a-SiO₂ with 4.1 F atoms/nm², etch step (*O)SiF3 + CHF3(g) → *OCHF2 + SiF4(g) (CHF3 breaking the last Si-O back bond; once the site has reacted with 2 HF), Si site with initial Si-F bond lengths of 1.56, 1.57 and 1.57 Å and Si-O of 1.60 Å, cleavage of the 1.60 Å bond, 1.45 nm² surface cell | HSE06-D3(BJ)//r2SCAN+rVV10 (remark: one edge is a state of the slab's back; one patch of a glass that a learned potential made; one site of one small amorphous model; the surface is metastable, as it has a lower form) | E_LUMO − E_vac of the slab (after the step, any gaseous product desorbed): -1.81 eV